Computed values

Formula & Space group & System & Functional & Remark & Result \\
\hline
SiO$_2$ film on the Si(001) substrate in model 3 & - & Si atom (bonded to 1 H at 1.49 Å and 3 Si at 2.32 to 2.33 Å; bonded to the added H; 2.0 Å into the Si from the interface) at a Si vacancy with added H (charge -1; 3.0 Å into the Si from the interface) in a stack & HSE06 ΔSCF & atoms' shifts narrowly missed their lab check; one small model of the interface; atoms move off their sites; the frozen core made Si's shifts 12% too large in test molecules & Si 2p XPS chemical shift from the mean binding energy inside the defect-free silicon -0.51 eV \\
Al$_2$O$_3$ film on the Si(001) substrate & - & Si atom (bonded to 4 Si at 2.35 to 2.37 Å; 5.6 Å from the defect's centre; 8.6 Å into the Si from the other interface) at interstitial H (charge -1; 7.4 Å into the Si from the interface) in a stack & HSE06 ΔSCF & atoms' shifts narrowly missed their lab check; one small model of the interface; the frozen core made Si's shifts 12% too large in test molecules & Si 2p chemical shift relative to the same atom in the absence of the defect -0.35 eV \\
SiO$_2$ on InGaZnO$_4$ (both amorphous) & - & Si atom (bonded to 3 O at 1.58 to 1.69 Å and 1 F at 1.61 Å; bonded to the added F; 0.3 Å into the amorphous SiO2 from the interface) at an O vacancy with added H and F (charge +2; 0.3 Å into the amorphous InGaZnO4 from the interface) in a stack & PBEsol ΔSCF on HSE06 geometries & atoms' shifts narrowly missed their lab check; one small model of the interface; includes a wider rearrangement of the stack; the frozen core made Si's shifts 12% too large in test molecules & Si 2p CLS vs. mean BE inside defect-free a-SiO$_2$ 0.78 eV; Si 2p binding energy shift due to initial-state effects, relative to the line averaged over the interior of the amorphous SiO$_2$ before the defect is introduced 1.08 eV; final-state term in ΔE$_B$(Si 2p), taking the interior mean of the defect-free amorphous SiO$_2$ as zero -0.30 eV \\
orthorhombic Hf$_{0.5}$Zr$_{0.5}$O$_2$(100) film on an amorphous SiO$_2$ substrate & - & Si atom (bonded to 3 O at 1.61 to 1.66 Å and 1 Si at 2.27 Å; 2.6 Å from the defect's centre; 1.6 Å into the amorphous SiO2 from the interface) at an O vacancy (charge 0; 0.6 Å into the amorphous SiO2 from the interface) in a stack & HSE06 ΔSCF & atoms' shifts narrowly missed their lab check; one small model of the interface; the alloy is an ordered stand-in; includes a wider rearrangement of the stack; the frozen core made Si's shifts 12% too large in test molecules & Si 2p chemical shift relative to the same atom in the absence of the defect -1.04 eV \\
monoclinic HfO2(001) on amorphous SiO2 & - & Si atom (bonded to 4 O at 1.61 to 1.63 Å; 2.3 Å from the defect's centre; 4.2 Å into the amorphous SiO2 from the interface) at an O vacancy (charge +2; 6.2 Å into the amorphous SiO2 from the interface) in a stack & PBEsol ΔSCF on HSE06 geometries & atoms' shifts narrowly missed their lab check; one small model of the interface; includes a wider rearrangement of the stack; not converged with the cell's size; the frozen core made Si's shifts 12% too large in test molecules & Si 2p CLS vs. mean BE inside defect-free a-SiO$_2$ 0.37 eV; Si 2p binding energy shift due to initial-state effects, relative to the line averaged over the interior of the amorphous SiO$_2$ before the defect is introduced 0.47 eV; final-state term in ΔE$_B$(Si 2p), taking the interior mean of the defect-free amorphous SiO$_2$ as zero -0.10 eV \\
SiO2 on the polar faces of 4H-SiC & - & Si atom (bonded to 3 C at 1.87 to 1.98 Å; 1.9 Å from the defect's centre; 3.1 Å into the 4H-SiC from the interface at the Si face (0001) of 4H-SiC) at a C vacancy (charge 0; 1.3 Å into the 4H-SiC from the interface at the Si face (0001) of 4H-SiC) in a stack & r²SCAN ΔSCF on HSE06 geometries & atoms' shifts narrowly missed their lab check; one small model of the interface; atoms move off their sites; the frozen core made Si's shifts 12% too large in test molecules & Si 2p core-level shift relative to the mean binding energy inside defect-free 4H-SiC -0.55 eV \\
HfO$_2$ film on the Si(001) substrate & - & Si atom (bonded to 1 O at 1.64 Å and 3 Si at 2.33 to 2.42 Å; bonded to the added O; 0.7 Å into the Si from the interface) at a Si dangling bond (backed by three Si) with added OH (charge 0; 0.5 Å into the amorphous HfO2 from the interface) in a stack & r²SCAN ΔSCF on HSE06 geometries & atoms' shifts narrowly missed their lab check; one small model of the interface; the frozen core made Si's shifts 12% too large in test molecules & Si 2p XPS chemical shift from the mean binding energy inside the defect-free silicon 0.58 eV \\
bixbyite In$_2$O$_3$ & Ia$\bar{3}$, cubic & Si-Zn pair (Si$_{In}$–Zn$_{In}$), charge 0, on the In site with 6 O at 2.13 to 2.23 Å, atom: Si with 4 O at 1.65 to 1.70 Å, part of the defect & HSE06 ΔSCF on r²SCAN geometries & such values missed their lab check; the frozen core may make Si's shifts 10 to 20% too large & Si 2p BE shift referenced to the silicon-on-indium defect with charge +1 -0.90 eV \\
HfO$_2$/SiO$_2$ on strained Si$_{0.5}$Ge$_{0.5}$(001) lattice-matched in plane to Si & - & Si atom (bonded to 4 Si at 2.35 to 2.37 Å; 2.8 Å from the defect's centre; 7.4 Å into the Si0.5Ge0.5 from the Si0.5Ge0.5/SiO2 interface at the channel's upper face) at interstitial H (charge -1; 7.2 Å into the Si0.5Ge0.5 from the Si0.5Ge0.5/SiO2 interface at the channel's upper face) in a stack & HSE06 ΔSCF & atoms' shifts narrowly missed their lab check; one small model of the interface; the alloy is an ordered stand-in; the frozen core made Si's shifts 12% too large in test molecules & Si 2p chemical shift relative to the same atom in the absence of the defect -0.29 eV \\
Si$_4$O$_5$N$_2$ film on the Si(001) substrate & - & Si atom (bonded to 1 O at 1.61 Å, 2 N at 1.74 to 1.76 Å and 1 Cl at 2.04 Å; bonded to the added Cl; 1.8 Å into the amorphous Si4O5N2 from the interface) at a Si dangling bond (backed by two N and one O) with added Cl (charge 0; 2.3 Å into the amorphous Si4O5N2 from the interface) in a stack & HSE06 ΔSCF & atoms' shifts narrowly missed their lab check; one small model of the interface; the frozen core made Si's shifts 12% too large in test molecules; includes this model's interface dipole & Si 2p XPS chemical shift from the mean binding energy inside the defect-free silicon 3.44 eV \\
SiO$_2$ on strained Si$_{0.75}$Ge$_{0.25}$(110) lattice-matched in plane to Si & - & Si atom (bonded to 4 O at 1.57 to 1.74 Å; 2.3 Å from the defect's centre; 2.3 Å into the amorphous SiO2 from the interface) at interstitial H (charge +1; 1.2 Å into the amorphous SiO2 from the interface) in a stack & PBEsol ΔSCF on HSE06 geometries & atoms' shifts narrowly missed their lab check; one small model of the interface; the frozen core made Si's shifts 12% too large in test molecules & Si 2p chemical shift relative to the same atom in the absence of the defect 1.23 eV; Si 2p ΔBE, initial-state part (with defect minus without, same atom) 1.24 eV; final-state (screening) contribution to the Si 2p binding energy shift relative to the same atom in the defect-free structure -0.01 eV \\
Al$_2$O$_3$ on SiO$_2$ (both amorphous) & - & Si atom (bonded to 1 H at 1.48 Å and 4 O at 1.70 to 1.78 Å; bonded to the added H; 4.1 Å into the amorphous SiO2 from the interface) at interstitial H (charge -1; 4.5 Å into the amorphous SiO2 from the interface) in a stack & r²SCAN ΔSCF on HSE06 geometries & atoms' shifts narrowly missed their lab check; one small model of the interface; the frozen core made Si's shifts 12% too large in test molecules & Si 2p chemical shift relative to the same atom in the absence of the defect -2.29 eV \\